Computed values

SnSiC3 (R3m) by rSCAN -> near-Fermi-level density of states (DOS, window half-width ≈ 0.2 eV) 0.125 states/eV per atom
CuGaF4 (P-43m), at 4 GPa by LDA -> near-Fermi-level density of states (DOS, window half-width ≈ 0.2 eV) 1.211 states/eV per atom
cubic GdSn (Pm$\bar{3}$m, cubic) by PBEsol -> near-Fermi-level density of states (DOS, window half-width ≈ 0.2 eV) 1.425 states/eV per atom, average v$_{F}$ 3.577 10⁵ m/s, spin polarization near the Fermi level 13.30 %, largest local magnetic moment (spin contribution) 7.106 μB
cubic MnNi$_{7}$ (Fm$\bar{3}$m, cubic), at 8 GPa by OFR2 -> near-Fermi-level density of states (DOS, window half-width ≈ 0.2 eV) 1.031 states/eV per atom, spin polarization near the Fermi level -58.42 %, largest local magnetic moment (spin contribution) 3.285 μB
tetragonal Mn$_{3}$W$_{5}$ (I4/mmm, tetragonal), on the lattice of Fe5Mn3 by PBEsol -> near-Fermi-level density of states (DOS, window half-width ≈ 0.2 eV) 0.826 states/eV per atom, modulus of rigidity (Hill average) 229.3 GPa, aggregate Young's modulus Y (VRH) 627.4 GPa, single-crystal elastic constant C11 1124 GPa, single-crystal elastic constant C12 585.5 GPa, single-crystal elastic constant C13 665.2 GPa
TiTaSnS6 (Cm) by rev-vdW-DF2 -> near-Fermi-level density of states (DOS, window half-width ≈ 0.2 eV) 0.283 states/eV per atom
CoIr4Zn (P4/mmm), on the lattice of CoPt4Zn by PBEsol -> near-Fermi-level density of states (DOS, window half-width ≈ 0.2 eV) 1.032 states/eV per atom, spin polarization near the Fermi level -0.04 %, largest local magnetic moment (spin contribution) 1.371 μB, m$_{L}$ (most magnetic element) 0.093 μB
cubic PbPd$_{2}$Sc (Fm$\bar{3}$m, cubic) by AM05 -> near-Fermi-level density of states (DOS, window half-width ≈ 0.2 eV) 0.478 states/eV per atom, average v$_{F}$ 5.344 10⁵ m/s
1T-PtSe2 (P-3m1), +1.5% biaxial strain in the (0001) plane by LDA (remark: doubtful: it relaxed to a cell whose proportions differ from the given one's by over 8%) -> near-Fermi-level density of states (DOS, window half-width ≈ 0.2 eV) 0.275 states/eV per atom, average v$_{F}$ 4.963 10⁵ m/s, E$_{strained}$ − E$_{unstrained}$ 5.463 meV atom⁻¹, ⟨σ$_{∥}$⟩ (tension positive) 3.102 GPa
tetragonal In$_{4}$Mn$_{2}$Sc (I4/mmm, tetragonal) by rev-vdW-DF2 -> near-Fermi-level density of states (DOS, window half-width ≈ 0.2 eV) 0.778 states/eV per atom, spin polarization near the Fermi level -23.28 %, largest local magnetic moment (spin contribution) 3.242 μB
rhombohedral Cd$_{6}$Zn (R$\bar{3}$, rhombohedral) by r²SCAN-L (remark: doubtful) -> near-Fermi-level density of states (DOS, window half-width ≈ 0.2 eV) 0.376 states/eV per atom
BaZn2Si (R3m) by PBEsol -> near-Fermi-level density of states (DOS, window half-width ≈ 0.2 eV) 0.467 states/eV per atom, average v$_{F}$ 4.033 10⁵ m/s, modulus of rigidity (Hill average) 28.50 GPa, aggregate Young's modulus Y (VRH) 71.95 GPa, single-crystal elastic constant C11 100.1 GPa, single-crystal elastic constant C12 38.08 GPa